{"compound": "Rh(C2H4)2Cp + CH₃SH → Rh(C₂H₄)₂(CH₃S) + CpH (gas phase)", "method": "ωB97X-D3(BJ)", "entropy of the singlet transition state relative to the separated reactants at 298 K and 1 bar [J/(mol K)]": -172.2, "zero-point vibrational energy contribution to the enthalpy of activation from separated reactants along the singlet path [kJ/mol]": -4.3}